First-principles data

MgNaAsO4 (I-4, tetragonal), at 20 GPa by r2SCAN => volumetric change -25.89 %
ZnCdMgSe3 (P63mc, hexagonal) by PBEsol => average volume per atom 25.5 Å³/atom
LaTe2 (lanthanum ditelluride) (C2/m, monoclinic) by r2SCAN => calculated bandgap energy 0.77 eV
NaMgN (Ama2, orthorhombic) by r2SCAN (remark: doubtful: the gap is so narrow that the bands may be crossed or inverted) => calculated bandgap energy 0.06 eV
NiCu2SiO4 (P2/m, monoclinic), +1.6% uniaxial strain along [001] by GW (G0W0@HSE06) => calculated bandgap energy 3.29 eV
Ga2Sc (P6/mmm, hexagonal) by PET-MAD-S 1.6 (machine-learned potential) => frequency of the lowest Γ-point optical mode (negative values denote imaginary frequencies) -25.29 cm⁻¹
Sc2Se3 (scandium(III) selenide) (R-3c, rhombohedral) by HSE06 => E_f -1.92 eV atom⁻¹
AlHfNb (Imma, orthorhombic) by HSE06 => frequency of the lowest Γ-point optical mode (negative values denote imaginary frequencies) -88.22 cm⁻¹